When the (100) surface of Ga3Al2AsSb4 (Imm2) (4.3 Å film) is calculated with DFT-r2SCAN, the surface formation energy is 0.5 J m-2.
When a (010)-oriented surface of PdTiSi₂ (P2₁/m) (3.5 Å thick) is calculated with DFT-PBEsol, the surface formation energy is 1.6 J m-2.
When a (001)-oriented surface of B1 scandium nitride (6.7 Å thick) is calculated with DFT-PBE (remark: doubtful: it includes the strain energy of another functional's geometry), the surface formation energy is 1.2 J m-2.
When the (110) surface of PdNi3 (Pmmm) (8.3 Å film) is calculated with WC (remark: doubtful: it includes the strain energy of another functional's geometry), the surface formation energy is 2.2 J m-2.